Simulation summary

- Ge4SeS3 (space group #2), point defect Pd_Ge, ordered alloy, 2i site coordinated by 2 S and 1 Se, mean distance 2.48 Å: HSE distance from the Pd atom to its nearest neighbour, S (charge 0) 2.33 Å, displacement of the Pd atom from the lattice site (charge 0) 0.84 Å, distance from the Pd atom to its nearest neighbour, S (charge -1) 2.43 Å, displacement of the Pd atom from the lattice site (charge -1) 0.89 Å, distance from the Pd atom to its nearest neighbour, S (charge -2) 2.38 Å, displacement of the Pd atom from the lattice site (charge -2) 1.09 Å